DFT results

We ran rev-vdW-DF2//r2SCAN+rVV10 on the reaction HI(g) → I(surface) + 1/2 H2(g) on Ru(0001) + 1.3 I/nm² (adsorbed on the bare surface) (0.76 nm² cell) (remark: r2SCAN+rVV10 missed its lab check) and found that its mean reaction energy (from zero up to this coverage) is -2.47 eV. When the reaction N(surface) + 3 HBr(g) → 3 Br(surface) + NH3(g) on rearranged bare β-Si3N4(0001) after 3-for-1 replacement of nitrogen by bromine (1.3 N replaced per nm²) (1.50 nm² cell) is calculated with r2SCAN+rVV10 (remark: not checked against measurements; a rebuilt layer, which a real surface needn't reach; its edge-sharing tetrahedra may be unusually reactive), the mean reaction energy (from zero up to this coverage) is -7.18 eV and the mean reaction energy (from 0.7 per nm² up to this coverage) is -7.90 eV. We ran rev-vdW-DF2//r2SCAN+rVV10 on the reaction HCl(g) → HCl(surface, split or whole) on tetragonal SrTiO3(001) with TiO2 termination, initially bare, after uptake of 0.8 HCl/nm² (1.21 nm² cell) (remark: not checked against measurements) and found that its mean reaction energy (from zero up to this coverage) is -1.73 eV. We ran RPBE//r2SCAN+rVV10 on the reaction O(g) → O(surface) on O/H-Ge(111) (one H atop every surface Ge, 14.4 O per nm²) (1.25 nm² cell) (remark: r2SCAN+rVV10 missed its lab check on metals; a rebuilt layer, which a real surface needn't reach) and found that its mean reaction energy (from zero up to this coverage) is -5.03 eV. We ran RPBE//r2SCAN+rVV10 on the reaction 1/2 N2(g) → N(surface) on bare buckled-dimer Si(100), p(2×2) cell, following nitrogen adsorption to 10.2 × 10¹⁴ cm⁻² (1.18 nm² cell) (remark: r2SCAN+rVV10 missed its lab check on metals; a rebuilt layer, which a real surface needn't reach) and found that its mean reaction energy (from zero up to this coverage) is -0.97 eV and its mean reaction energy (from 6.8 per nm² up to this coverage) is -1.24 eV. When the reaction HCl(g) → Cl(surface) + 1/2 H2(g) on Au(111) + 3.4 Cl/nm² (adsorbed on the bare surface) (0.87 nm² cell) is calculated with rev-vdW-DF2//r2SCAN+rVV10 (remark: r2SCAN+rVV10 missed its lab check), the mean reaction energy (from zero up to this coverage) is -0.17 eV. When the reaction NH2(surface) + 1/2 F2(g) → F(surface) + 1/2 N2(g) + H2(g) on GaN(10-10), with one NH2 on each top Ga and one H on each top N, after replacing 4.1 NH2 per nm² by F (0.99 nm² cell) is calculated with rev-vdW-DF2//r2SCAN+rVV10 (remark: not checked against measurements), the mean reaction energy (from zero up to this coverage) is -2.67 eV. When the reaction O(surface) + 2 HF(g) → 2 F(surface) + H2O(g) on α-quartz SiO2(0001) carrying 9.7 F/nm², where 2.1 O/nm² were each replaced by 2 F (1.44 nm² cell) is calculated with rev-vdW-DF2//r2SCAN+rVV10 (remark: not checked against measurements), the mean reaction energy (from zero up to this coverage) is -0.69 eV and the mean reaction energy (from 1.4 per nm² up to this coverage) is -0.73 eV. We ran RPBE//r2SCAN+rVV10 on the reaction HI(g) → I(surface) + 1/2 H2(g) on I-covered ZrN(100) at a coverage of 1.2 I atoms/nm², starting from the clean surface (0.84 nm² cell) (remark: not checked against measurements) and found that its mean reaction energy (from zero up to this coverage) is -2.12 eV. When the reaction HF(g) → HF(surface, split or whole) on reconstructed fluorinated wurtzite ZnO(10-10) surface bearing F, after adsorption of 4.5 HF molecules per nm² (1.34 nm² cell) is calculated with r2SCAN+rVV10 (remark: not checked against measurements; a rebuilt layer, which a real surface needn't reach), the mean reaction energy (from zero up to this coverage) is -1.19 eV and the mean reaction energy (from 3.0 per nm² up to this coverage) is -1.48 eV. We ran (RPA+rSE)@PBEsol//r2SCAN+rVV10 on the reaction O(surface) + 2 HF(g) → 2 F(surface) + H2O(g) on SnO2(110) (rutile, initially clean) following 1:2 O-to-F exchange of 0.8 O/nm² (1.29 nm² cell) (remark: not checked against measurements; sensitive to the slab's thickness) and found that its mean reaction energy (from zero up to this coverage) is -1.94 eV. We ran r2SCAN+rVV10 on the reaction 1/2 S2(g) → S(surface) on initially bare Ag(111), after adsorbing 13.9 S per nm² (0.86 nm² cell) (remark: this method missed its lab check; a rebuilt layer, which a real surface needn't reach) and found that its mean reaction energy (from zero up to this coverage) is -1.10 eV and its mean reaction energy (from 10.4 per nm² up to this coverage) is -0.74 eV. When the reaction O(surface) + 2 HCl(g) → 2 Cl(surface) + H2O(g) on anatase TiO2(001) following replacement of oxygen by chlorine on the bare surface, 7.0 O/nm² removed and 2 Cl added per O (1.28 nm² cell) is calculated with HSE06//r2SCAN+rVV10 (remark: not checked against measurements; a rebuilt layer, which a real surface needn't reach; the starting surface has a lower form), the mean reaction energy (from zero up to this coverage) is -0.77 eV and the mean reaction energy (from 5.5 per nm² up to this coverage) is 0.06 eV. When the reaction NH3(g) → N(surface) + 3/2 H2(g) on rearranged form of bare C54-TiSi2(001), after adsorbing 11.5 N per nm² (1.57 nm² cell) is calculated with RPBE//r2SCAN+rVV10 (remark: not checked against measurements; a rebuilt layer, which a real surface needn't reach), the mean reaction energy (from zero up to this coverage) is -0.21 eV. When the reaction 1/2 Br2(g) → Br(surface) on Br-covered GaAs(110) at a coverage of 5.9 Br atoms/nm², starting from the clean surface (1.35 nm² cell) is calculated with r2SCAN+rVV10 (remark: this method missed its lab check on metals; a rebuilt layer, which a real surface needn't reach), the mean reaction energy (from zero up to this coverage) is -1.73 eV and the mean reaction energy (from 4.4 per nm² up to this coverage) is -1.86 eV. When the reaction HBr(g) → HBr(surface, split or whole) on initially bare bixbyite Y2O3(111), after adsorbing 3.1 HBr per nm² (1.94 nm² cell) is calculated with rev-vdW-DF2//r2SCAN+rVV10 (remark: not checked against measurements; a rebuilt layer, which a real surface needn't reach), the mean reaction energy (from zero up to this coverage) is -2.64 eV and the mean reaction energy (from 1.5 per nm² up to this coverage) is -2.10 eV. We ran r2SCAN+rVV10 on the reaction H2S(g) → S(surface) + H2(g) on initially bare 4H-SiC(11-20) slab + 14.9 S nm⁻² (1.07 nm² cell) (remark: this method missed its lab check on metals; a rebuilt layer, which a real surface needn't reach) and found that its mean reaction energy (from zero up to this coverage) is -0.59 eV. When the reaction HF(g) → HF(surface, split or whole) on hydroxylated α-Al2O3(1-102), with 4.1 terminal OH and 4.1 bridging OH per nm², after adsorbing 0.8 HF per nm² (1.22 nm² cell) is calculated with rev-vdW-DF2//r2SCAN+rVV10 (remark: not checked against measurements; the starting surface has a lower form), the mean reaction energy (from zero up to this coverage) is -2.34 eV. We ran RPBE//r2SCAN+rVV10 on the reaction HF(g) → HF(surface, split or whole) on rearranged fluorinated hex-La2O3(0001) carrying F and 5.0 adsorbed HF per nm² (1.20 nm² cell) (remark: not checked against measurements; a rebuilt layer, which a real surface needn't reach) and found that its mean reaction energy (from zero up to this coverage) is -1.06 eV and its mean reaction energy (from 3.3 per nm² up to this coverage) is -1.41 eV. We ran r2SCAN+rVV10 on the reaction I(g) → I(surface) on Rh(111) + 8.0 I/nm² (adsorbed on the bare surface) (0.75 nm² cell) (remark: this method missed its lab check; r2SCAN+rVV10's magnetism here may be an artefact) and found that its mean reaction energy (from zero up to this coverage) is -2.68 eV. When the reaction HBr(g) → Br(surface) + 1/2 H2(g) on initially bare InP(110), after adsorbing 16.3 Br per nm² (1.47 nm² cell) is calculated with HSE06//r2SCAN+rVV10 (remark: r2SCAN+rVV10 missed its lab check on metals; a lower structure may exist; a rebuilt layer, which a real surface needn't reach), the mean reaction energy (from zero up to this coverage) is -0.46 eV. We ran HSE06//r2SCAN+rVV10 on the reaction O(g) → O(surface) on diamond(100)-(2×1), with one H on each dimer atom, after adsorbing 2.0 O per nm² (1.01 nm² cell) (remark: r2SCAN+rVV10 missed its lab check on metals; a rebuilt layer, which a real surface needn't reach) and found that its mean reaction energy (from zero up to this coverage) is -4.37 eV. When the reaction Cl(g) → Cl(surface) on Ta(110) + 13.0 Cl/nm² (adsorbed on the bare surface) (0.92 nm² cell) is calculated with rev-vdW-DF2//r2SCAN+rVV10 (remark: r2SCAN+rVV10 missed its lab check), the mean reaction energy (from zero up to this coverage) is -4.02 eV. When the reaction H2S(g) → S(surface) + H2(g) on initially bare CoSi2(111), ending in a Si-Co-Si trilayer, after adsorbing 12.8 S per nm² (1.10 nm² cell) is calculated with r2SCAN+rVV10 (remark: not checked against measurements; a rebuilt layer, which a real surface needn't reach), the mean reaction energy (from zero up to this coverage) is -0.96 eV. When the reaction HF(g) → HF(surface, split or whole) on initially bare WO3(001) (monoclinic phase) + 0.9 HF/nm² adsorbed (1.08 nm² cell) is calculated with HSE06//r2SCAN+rVV10 (remark: not checked against measurements), the mean reaction energy (from zero up to this coverage) is -0.47 eV. We ran rev-vdW-DF2//r2SCAN+rVV10 on the reaction HCl(g) → Cl(surface) + 1/2 H2(g) on W(110)-(2×1)-O (0.5 ML, threefold hollow sites) after adsorption of 7.1 Cl atoms/nm² (1.13 nm² cell) (remark: r2SCAN+rVV10 missed its lab check; a rebuilt layer, which a real surface needn't reach) and found that its mean reaction energy (from zero up to this coverage) is -1.08 eV. We ran r2SCAN+rVV10 on the reaction O(g) → O(surface) on 13.1 O atoms nm⁻² on initially bare Si0.5Ge0.5(100) with p(2×2) buckled dimers (1.23 nm² cell) (remark: this method missed its lab check on metals; a rebuilt layer, which a real surface needn't reach; one random arrangement of the alloy) and found that its mean reaction energy (from zero up to this coverage) is -7.04 eV. When the reaction 1/2 F2(g) → F(surface) on Ir(111), with a quarter layer of O in fcc hollows (2×2), after adsorbing 11.8 F per nm² (1.02 nm² cell) is calculated with r2SCAN+rVV10 (remark: this method missed its lab check; a rebuilt layer, which a real surface needn't reach; r2SCAN+rVV10's magnetism here may be an artefact), the mean reaction energy (from zero up to this coverage) is -2.31 eV and the mean reaction energy (from 7.9 per nm² up to this coverage) is -2.07 eV. We ran r2SCAN+rVV10 on the reaction H2O(g) → O(surface) + H2(g) on initially bare cubic TaN(100), after adsorbing 20.8 O per nm² (0.77 nm² cell) (remark: not checked against measurements; a rebuilt layer, which a real surface needn't reach; r2SCAN+rVV10's magnetism here may be an artefact; the slab may be too thin; the starting surface has a lower form) and found that its mean reaction energy (from zero up to this coverage) is -1.91 eV. We ran rev-vdW-DF2//r2SCAN+rVV10 on the reaction N(surface) + 3/2 F2(g) → 3 F(surface) + 1/2 N2(g) on NbN(100) from a bare start, with 2.6 N per nm² substituted, each by 3 F (0.78 nm² cell) (remark: not checked against measurements) and found that its mean reaction energy (from zero up to this coverage) is -10.43 eV. We ran rev-vdW-DF2//r2SCAN+rVV10 on the reaction 1/2 F2(g) → F(surface) on F-covered HfN(100) at a coverage of 14.7 F atoms/nm², starting from the clean surface (0.81 nm² cell) (remark: not checked against measurements; a rebuilt layer, which a real surface needn't reach; r2SCAN+rVV10's magnetism here may be an artefact) and found that its mean reaction energy (from zero up to this coverage) is -4.64 eV and its mean reaction energy (from 9.8 per nm² up to this coverage) is -4.15 eV. When the reaction NH2(surface) + HBr(g) → Br(surface) + NH3(g) on partially Br-exchanged AlN(10-10) (2.2 NH2 per nm² replaced by Br), originally with one NH2 on each top Al and one H on each top N (0.93 nm² cell) is calculated with rev-vdW-DF2//r2SCAN+rVV10 (remark: not checked against measurements), the mean reaction energy (from zero up to this coverage) is -0.88 eV and the mean reaction energy (from 1.1 per nm² up to this coverage) is -0.85 eV.